DFT results

| crystal | symmetry | theory | result |
|---|---|---|---|
| BaB2C2 | I4/mcm | HSE | computed energy band gap 0.4 eV |
| SrTh(CN2)3 | R3 | r²SCAN | magnitude of the Th quadrupole coupling constant 2247 MHz; Th NQR frequency ν_NQR (highest line) 674 MHz; principal EFG component Vzz at the C site -4.06 ×10²¹ V/m²; EFG asymmetry (C) 0.09 |